Simulation summary

We ran LAK on r2SCAN geometries on an O atom (bonded to 2 In and 1 Ga; 2.48 Å from the defect) at interstitial H (charge -1; as H on metal; nearest metals In at 1.7 Å, Ga at 1.9 Å, Ga at 2.9 Å, In at 3.4 Å and In at 3.5 Å) in amorphous InGaZnO4 (remark: such values missed their lab check; a learned potential made the glass; usually not the lowest form at this charge) and found that its ¹⁷O quadrupole coupling constant (C_Q) is 5.13 MHz.